isolated Cr⁰–Kr⁰ atom pair, lowest-energy spin-unrestricted solution found | scalar-relativistic r2SCAN | net number of unpaired electrons at 0.7 Å 2 | net number of unpaired electrons at 0.8 Å 0.00 | net number of unpaired electrons at 0.9 Å 2 | net number of unpaired electrons at 1 Å 2 | net number of unpaired electrons at 1.1 Å 4 | net number of unpaired electrons at 1.2 Å 4
wurtzite Zn0.67Mg0.33O with Sn on 2.08% of the cation sites and compensating vacancies on 2.08% of the cation sites, stress-free, one quasi-random Zn30Mg16SnO48 cell, uniform polarization reversal through the layered hexagonal structure | LDA (remark: not checked against measurements) | ferroelectric switching barrier 25.8 meV per formula unit | energy offset of the reversed-polarization state from the starting state, without dopant migration 2.7 meV per formula unit | Ps = ΔP/2 along the c axis 75.2 μC/cm2
H-terminated InP(001)-(2×2), reaction Zn(C2H5)2(g) + H* → ZnC2H5* + C2H6(g) (exchange with a surface group; the molecule's C atom bonds to the surface group's H atom, and the rest of the molecule stays on the surface) at a surface P atom, 1 H atom per dimer, A_cell = 1.39 nm² | ωB97M-V//r2SCAN+rVV10 (remark: not checked against measurements) | activation energy from the adsorbed state 1.34 eV | transition state energy with respect to the isolated reactants 0.55 eV | backward barrier from the adsorbed products 2.17 eV | overall reaction barrier, maximum energy rise from any state to a subsequent state, including product desorption 1.34 eV
gaseous PtBr(CO)⁻, singlet, anion of: bromo(carbonyl)platinum | ωB97X-D3(BJ) | Pt Hirshfeld charge -0.20 e | Br Hirshfeld charge -0.50 e | charge on the carbonyl ligand from Hirshfeld population analysis -0.30 e
an isolated pair of neutral Cr and Cu atoms, lowest electronic state found, the interaction energy over the bare nuclei's repulsion | scalar-relativistic r2SCAN (remark: not checked against measurements) | V(r)/[Z₁Z₂e²/(4πε₀r)] at a separation of 0.25 Å 0.189 | V(r)/[Z₁Z₂e²/(4πε₀r)] at a separation of 0.3 Å 0.146 | V(r)/[Z₁Z₂e²/(4πε₀r)] at a separation of 0.35 Å 0.116 | V(r)/[Z₁Z₂e²/(4πε₀r)] at a separation of 0.4 Å 0.0944 | V(r)/[Z₁Z₂e²/(4πε₀r)] at a separation of 0.45 Å 0.0739 | V(r)/[Z₁Z₂e²/(4πε₀r)] at a separation of 0.5 Å 0.0574
gas-phase reaction AsH2(OEt) → AsH3 + MeCHO | transition-state theory on ωB97M(2)//PBE0-D3(BJ) (remark: not checked against measurements) | log10 k∞ (s⁻¹) at 200 °C -18.8 | log10 k∞ (s⁻¹) at 300 °C -13.1 | log10 k∞ (s⁻¹) at 400 °C -9.2
isolated Mg⁰–Ge⁰ atom pair, collision: head-on, energy: CM frame, electronic state: lowest found | scalar-relativistic LDA (remark: not checked against measurements) | apsis of the collision at 1000 eV 0.4546 angstrom | apsis of the collision at 3000 eV 0.3014 angstrom
bare TiN(100), reaction Mo(NtBu)2(NMe2)2 → Mo(NtBu)2(NMe2)* + NMe2* (Mo(NtBu)2(NMe2)2 = bis(tert-butylimido)bis(dimethylamido)molybdenum) at a full inhibitor layer of 3-hexyne (bound by hexyne → C6H9* + ½ H2; 2.8 per nm²), 1.78 nm² cell, gas at 10 Pa | transition-state theory on optB88-vdW//r2SCAN+rVV10 (remark: not checked against measurements; a product has no bond to the surface, and might desorb; an unconfirmed saddle; its electronic state is in doubt; other bonds change too; the inhibitors move aside, over an unknown barrier; with estimated vibrations) | log10 of the reverse rate constant in s⁻¹ at 250 °C 0.4
β-Si3N4(0001) (6.0 NH2/nm², 6.0 NH/nm²), C atom (in C3H7Cl2Si; bonded to 3 H and C) of the adsorbed product of the step N-H* + Si(nPr)Cl3 → N-Si(nPr)Cl2* + HCl, adsorbed at an areal density of 0.67/nm² | HSE06 ΔSCF on r2SCAN+rVV10 geometries (remark: not checked against measurements; the product may have lower forms) | core-level C 1s binding-energy shift (relative to C bonded to 3 H and C in gaseous Si(nPr)Cl3) -1.59 eV
adsorbed MoO(NH)(OH) on β-phase Mo2N(001) with a mixed Mo–N termination | r2SCAN+rVV10//rev-vdW-DF2 (remark: the same calculation in rev-vdW-DF2 missed its lab check) | formation energy (reference phases: Mo(s), NH3(g), H2O(g), H2(g)) -2.47 eV
amorphous Al2O3 with one added Cd atom, q = +1, average of the lowest-energy sites of the cells | r²SCAN (remark: this method missed its lab check; a learned potential made the glass) | nearest-neighbour distance from Cd 2.28 angstrom
elementary step HN(CH3)2* → N(CH3)2* + H* on the Si-terminated (011) surface of IrSi (axes b < a < c) | r2SCAN+rVV10//rev-vdW-DF2 (remark: not checked against measurements) | reaction energy with each species adsorbed separately 0.17 eV
Si, O–Al complex (O_i–Al_Si), charge 0, spin 1/2, about Cs symmetry, nucleus: Si with 4 Si at 2.31 to 2.36 Å, 2.31 Å from the atom with the most spin | PBEsol on HSE06 geometries (remark: this charge is never the stable one; probably depends on the cell's size; sensitive to the k-mesh) | net unpaired spin inside the atomic Voronoi polyhedron 0.025 electrons
interstitial O in amorphous In-Ga-Zn oxide (In:Ga:Zn = 3:1:1), mean over 3 sites with 2 In + 1 Ga + 1 Zn around the defect's anion, Fermi level at the conduction band minimum, against ½O2 | HSE06 (remark: a learned potential made the glass; not checked against measurements, and a related check on crystals missed) | formation energy of the defect in the -2 charge state -0.25 eV
elementary step CH3CHCH2* → CH2CHCH2* + H* on the Si-terminated (011) surface of PtSi (axes b < a < c) | optB88-vdW//rev-vdW-DF2 (remark: the same calculation in rev-vdW-DF2 missed its lab check; no saddle, as the path falls straight to the products) | barrier along the proposed path, relative to the adsorbed reactant 1.12 eV | barrier along the proposed path, relative to the gas-phase reactant -0.59 eV
non-crystalline InGaZnO4, Zn atom (bonded to 4 O; 3.94 Å from the defect) at an O vacancy holding two H (charge 0; as two H on metals; the missing O was bonded to 1 In, 1 Ga and 1 Zn; nearest metals Ga at 1.9 Å, Zn at 2.3 Å, In at 2.5 Å, Ga at 2.8 Å and Ga at 3.1 Å) | LAK on r2SCAN geometries (remark: such values missed their lab check; a learned potential made the glass; includes a lasting rearrangement of the glass; the sign means little, as η is near 1) | ⁶⁷Zn quadrupole coupling C_Q (eQV_zz/h) -16.2 MHz
tetragonal HfO2, Fe interstitial (Fe_i) | HSE06 (remark: a lower state may be missing; less sure for a partly filled d or f shell; the host's gap may be too narrow; this method missed its lab check) | triple donor level (+2/+3) above Ev 2.59 eV | triple donor level (+2/+3) below Ec 3.73 eV | double donor level (+1/+2) above Ev 3.52 eV | double donor level (+1/+2) below Ec 2.80 eV | donor level (0/+1) above Ev 5.47 eV | donor level (0/+1) below Ec 0.84 eV
rutile TiO2, (100) film at -1% biaxial strain, space group Pnnm, the ideal rutile cell's axes, single domain at 0 K and fixed strain | LDA (remark: the same calculation in r2SCAN+rVV10 missed its lab check; undoped rutile TiO2 comes out much too soft) | mean static relative permittivity 186 | zero-frequency dielectric constant for E ⊥ film plane 185 | εa(0) 185 | b-axis static dielectric constant 140 | static dielectric constant along c 231
Nb7As4 [C2/m], r2SCAN structure, axes b < c < a | LAK | average Fermi velocity 3.20 ×10⁵ m/s
TiN(001)–amorphous HfO2–TiN(001) junction with O added at an areal density of 5.2 nm⁻², Hf atom (bonded to 6 O at 1.96 to 2.54 Å; 2.6 Å from the defect's centre; 5.5 Å into the amorphous HfO2 from the electrode's outer plane) at an O vacancy (4.2 Å into the amorphous HfO2 from the electrode's outer plane) in a stack | PBEsol ΔSCF on r2SCAN geometries (remark: atoms' shifts narrowly missed their lab check; one small model of the interface; the stack has a lower, rebuilt form; includes a wider rearrangement of the stack; atoms move off their sites; the defect has rebonded away from its first site; the shift's zero is unsure by a few tenths of an eV; the frozen core made Hf's shifts 21% too large in test molecules) | Hf 4f XPS chemical shift from the mean binding energy 3–5.5 Å from the metal electrode in defect-free amorphous HfO2 0.19 eV | initial-state contribution to the Hf 4f core-level shift relative to the average line 3 to 5.5 Å from the metal in defect-free amorphous HfO2 0.21 eV | final-state relaxation contribution to the Hf 4f BE shift relative to the average for atoms 3 to 5.5 Å from the metal in pristine amorphous HfO2 -0.02 eV
the reaction SiClF3* → SiF3* + Cl* on Si-terminated NbSi2(10-12) | harmonic transition-state theory on RPBE//rev-vdW-DF2 | log10 kb (s⁻¹ per site, unit coverages) at 300 °C 1.3 | log10 of the fraction of gas-phase collisions with the surface that lead to reaction at 300 °C -11.2
B2(ads) → 2 B(ads) on Ru(10-15) | rev-vdW-DF2 (remark: this method missed its lab check) | activation barrier relative to the adsorbed reactant 0.49 eV
the gas-phase dissociative ionization e⁻ + nPrCOOH → nPr + HOCO⁺ + 2 e⁻, parent molecule: butyric acid | r2SCAN-D4//ωB97X-D3(BJ) | thermodynamic threshold energy at 0 K 11.83 eV
pre-reaction complex of the gas-phase ligand exchange MoF6 + Al(CH3)2Cl → MoClF5 + Al(CH3)2F, spin multiplicity 1 | ωB97M-V//ωB97X-D3(BJ) (remark: not checked against measurements) | H(298 K) − ΣH(free reactants, 298 K) -23.7 kJ mol⁻¹